Computed values

Formula  Case  Theory  Remark  Energy of the conduction valley at L relative to the band edge (undoped host) [eV]  Change on doping in the energy of the conduction valley at L relative to the band edge [eV]  Energy of the conduction valley at 0.81 of the way from Γ to X relative to the band edge (undoped host) [eV]  Change on doping in the energy of the conduction valley at 0.81 of the way from Γ to X relative to the band edge [eV]
S-doped GaSb (F-43m, 5.5×10²⁰ cm⁻³, 3.12% of Sb sites substituted)  periodic array of neutral dopants, at the undoped r2SCAN+rVV10 lattice, no spin-orbit coupling  r2SCAN meta-GGA  not checked against measurements  0.194  0.080  0.557  0.144